Computed values

When an In atom (with a share of the trapped electrons; neighbours O at 2.09, 2.10 and 2.11 Å; nearest metal In at 2.74 Å; 1.82 Å from the defect) at an O vacancy (charge 0; the missing O was bonded to 3 In and 1 Zn; nearest metals In at 1.8 Å, In at 2.1 Å, Zn at 2.4 Å, In at 2.4 Å and Ga at 2.9 Å) in amorphous In-Ga-Zn-O (In:Ga:Zn = 3:1:1) is calculated with HSE06 on r2SCAN geometries (remark: such values missed their lab check, which had only other elements; a learned potential made the glass), the ¹¹⁵In C_Q is -217 MHz and the quadrupolar asymmetry is 0.56.